Simulation summary

Te₆O₁₁Cl₂ [Cmcm] / r²SCAN+rVV10 / bulk modulus 44 GPa